First-principles data

1. Bi1 Eu1 O6 Ra2 [No. 12]: r²SCAN cohesive energy Ec 4.86 eV atom⁻¹, mass density 8.98 g/cm3, formation enthalpy with spin-orbit coupling -2.380 eV atom⁻¹
2. ThBrCl [P3m1]: r2SCAN+rVV10 cohesive energy Ec 4.95 eV atom⁻¹, mass density 6.87 g/cm3